Computed values

Task: estimate the r2SCAN result for La2RhPd3Sn4 (No. 115).
Answer: average Bader volume of La 23.3 Å³, average Bader volume of Rh 22.3 Å³, average Bader volume of Pd 22.6 Å³ and average Bader volume of Sn 22.2 Å³

Task: estimate the r²SCAN+rVV10 result for C8H12NO5PS2 (P21/m).
Answer: DOS effective mass md* of the conduction band 9.3 m_0, NC (300 K) 7.1e+20 cm^-3, energy separation to the next conduction band 0.00 eV, mh 11 m_0, density-of-states mass md* for holes 12 m_0 and hole effective density of states (Nv) at 300 K 1e+21 cm^-3

Task: estimate the r2SCAN result for K3LiZr3S8 (No. 166).
Answer: splitting of the top two valence bands 0.28 eV

Task: estimate the r2SCAN result for La2Au3ZnIn4 (P-4m2).
Answer: DOS at EF 0.45 per eV per atom

Task: estimate the r2SCAN result for Tl2CrTi2S6 (P-1).
Answer: atomic volume 22.2 Å^3/atom

Task: estimate the HSE06 result for CoRuO4 (P21/c).
Answer: magnitude of the largest Co magnetic moment within atomic spheres 2.98 μ_B, magnitude of the largest Ru magnetic moment within atomic spheres 1.47 μ_B and magnitude of the largest O magnetic moment within atomic spheres 0.11 μ_B

Task: estimate the r²SCAN+rVV10 result for KBr·H2O (Pmma).
Answer: atomic volume 20.2 Å^3/atom

Task: estimate the r²SCAN+rVV10 result for C8H15B9O2Ru (No. 4).
Answer: per-atom electron population of the occupied Ru(4d) states 6.9, band center ε_4d − E_VBM of occupied Ru states -2.51 eV, per-atom electron population of the occupied H(1s) states 0.8, band center ε_1s − E_VBM of occupied H states -3.85 eV, per-atom electron population of the occupied B(2p) states 2.3 and band center ε_2p − E_VBM of occupied B states -3.25 eV

Task: estimate the r2SCAN result for BaReN3 (No. 15).
Answer: calculated minimum direct band gap 2.22 eV and calculated energy gap including spin-orbit interaction 2.04 eV

Q: What does r2SCAN give for Sc4V2Al3C3 (No. 15)?
A: The atomic volume is 15.1 Å^3/atom.

Task: estimate the r2SCAN result for NaH2PO4·H2O (No. 33).
Answer: electron effective mass along a 0.53 m_0, b-axis electron effective mass 0.53 m_0 and electron mass parallel to the c-axis 0.54 m_0

Q: What does r2SCAN give for Cr2As (No. 129) (remark: metallic, and in good metals electrons carry most of the heat)?
A: The B/G is 1.77, the P-wave velocity VP is 4.79 km s⁻¹, the S-wave velocity VS is 2.72 km s⁻¹, the Debye velocity is 3.02 km s⁻¹, the T_Debye is 360 K and the minimum lattice thermal conductivity is 0.91 W/mK.